Simulation summary

gas-phase In(CH3)2F + Al(CH3)3 ligand-exchange product complex before dissociation into In(CH3)3 and Al(CH3)2F, total electron spin 0 | r2SCAN-D4//ωB97X-D3(BJ) (remark: not checked against measurements) | H(298 K) − ΣH(free reactants, 298 K): -166.5 kJ mol⁻¹
the reactant complex of the gas-phase abstraction Ti(CH3)Cl3 + SiH3 → Ti(CH3)Cl2 + SiH3Cl, doublet | ωB97M-V//ωB97X-D3(BJ) (remark: not checked against measurements) | H(298 K) − ΣH(free reactants, 298 K): -11.2 kJ mol⁻¹
reactant complex of the gas-phase abstraction Al(CH3CH(CH3)O)(CH3)2 + CF3 → Al(CH3CH(CH3)O)(CH2)(CH3) + CHF3, S = 1/2 | ωB97M-V//ωB97X-D3(BJ) (remark: not checked against measurements) | H(298 K) − ΣH(free reactants, 298 K): -16.0 kJ mol⁻¹
the reactant complex of the gas-phase abstraction Co(tmeda)Cl2 + CH3 → Co(CH3N(CH2)CH2CH2N(CH3)CH3)Cl2 + CH4, triplet; tmeda: tetramethylethylenediamine | ωB97M-V//ωB97X-D3(BJ) (remark: not checked against measurements; spin-contaminated) | H(298 K) − ΣH(free reactants, 298 K): -42.2 kJ mol⁻¹